Computed values

When WMoN2 in P-6m2 (on the lattice of TiMoN2) is calculated with GGA-PBEsol, the DOS within ~0.2 eV of EF is 0.473 states/eV per atom, the mean Fermi speed is 6.672 10⁵ m/s, the orientationally averaged unscreened plasma frequency is 7.994 eV, the ħω_p,ab is 7.468 eV, the Drude plasma frequency for light polarized along c is 8.955 eV and the mean ρ0 × λ over crystal directions is 5.494 10⁻¹⁶ Ω m².